Computed values

- Cu2Ni2Pd (I4/mmm): r²SCAN (remark: the magnetic order is undecided) maximum atomic magnetic moment μ_max 0.73 μB, spontaneous magnetization 0.00 T, magnitude of the spin polarisation P at the Fermi energy 0.00 %, lowest energy among non-FM spin configurations, referenced to FM -2 meV per magnetic atom
- Rb2HfIrO6 (Fm-3m): r²SCAN maximum atomic magnetic moment μ_max 0.97 μB, spontaneous magnetization 0.00 T, lowest energy among non-FM spin configurations, referenced to FM -131 meV per magnetic atom